DFT results

Calculations on a neutral Pd-on-Hf antisite in Hf2VPd9 in P4/mmm (24-atom cell) with vdW-DF yield a N(E) within ~0.4 eV of EF of 0.566 states/eV per atom, a spin polarisation in the vicinity of the Fermi level of 35.33 %, a total magnetization of the cell of 1.93 μB and a maximum spin magnetic moment on a single atom of 1.287 μB.

With r2SCAN+D3(BJ), we obtain for Bi substituting for Se (site 2 of 5) in trigonal Pt5SSe5Te4 in P3m1 (1/15 substitution) a N(E) within ~0.4 eV of EF of 0.286 states/eV per atom.